Simulation summary

compound	theory	remark	log10 of the forward rate coefficient in s⁻¹ at 200 °C	log10 of the forward rate coefficient in s⁻¹ at 300 °C	log10 of the forward rate coefficient in s⁻¹ at 400 °C	log10 k_b (s⁻¹ per site, unit coverages) at 300 °C	log10 of the reaction probability per gas-surface collision at 300 °C
elementary step CH2NH* + * → CH2* + NH* on tetragonal MoSi2(112) with Si termination	harmonic transition-state theory on RPBE//rev-vdW-DF2	the surface itself rearranges	-1.0	1.5	3.3	-2.9	-6.8